crystal; space group; method; result
AuSe2O5; C2/c; r²SCAN+rVV10; "gold 5d occupation number per atom 9.2; centre of gravity of the occupied Au 5d states with respect to the top of the valence band -3.64 eV; selenium 4p occupation number per atom 2.0; centre of gravity of the occupied Se 4p states with respect to the top of the valence band -6.38 eV; oxygen 2p occupation number per atom 4.7; centre of gravity of the occupied O 2p states with respect to the top of the valence band -4.58 eV"
Mg4CuAu5; P4/mmm, #123; DFT-r2SCAN; N(E_F) including spin-orbit coupling 0.25 per eV per atom
Y4Co2Zn3; P2/m; DFT-r2SCAN; "worst-axis resistivity scaling figure of merit ρ_0 × λ 28.7 ×10⁻¹⁶ Ω m²; degree of transport spin polarisation 37 %"
MgTiZn2; P4/mmm, #123; DFT-r2SCAN; "mean net atomic charge of Mg from Bader analysis 1.52 e; mean net atomic charge of Ti from Bader analysis 1.06 e; mean net atomic charge of Zn from Bader analysis -1.29 e"
Y2AgAuSe4; P-6m2, #187; DFT-HSE06; "calculated E_g^dir 2.37 eV; calculated SOC-corrected band gap 2.13 eV; calculated direct gap E_g,dir with spin-orbit coupling included 2.17 eV"
La6MgSn2S14; P3, #143; DFT-r2SCAN; "electron effective mass in the ab plane 6.2 m_e; electron effective mass along c 0.95 m_e"
C7H2N4O4; P21/c, #14; r²SCAN+rVV10; conduction-band effective mass 3.00 m_e
C15 PuPt2; -; DFT-r2SCAN; "mean net atomic charge of Pu from Bader analysis 1.40 e; mean net atomic charge of Pt from Bader analysis -0.70 e"
Ca2NiSn6; Amm2, #38; DFT-r2SCAN; "imaginary part of the dielectric constant due to interband transitions at 3 eV 12; imaginary part of the dielectric constant due to interband transitions at 5 eV 6.1"
Cs2CeAcSe4; P2/m, #10; r²SCAN+rVV10 shifted to the HSE06 gap; "n_∞ 2.04; clamped-ion dielectric permittivity ε(∞) 4.17; index of refraction at 589 nm 2.10; long-wavelength birefringence 0.065; birefringence Δn at 589 nm 0.076; Abbe number V_d 23"
ScTiZn2; P4/mmm; DFT-r2SCAN; "imaginary part of the dielectric constant due to interband transitions at 3 eV 11; imaginary part of the dielectric constant due to interband transitions at 5 eV 6.2"
Cu6TeSe2; C2/c, #15; DFT-r2SCAN; splitting of the top two valence bands 0.28 eV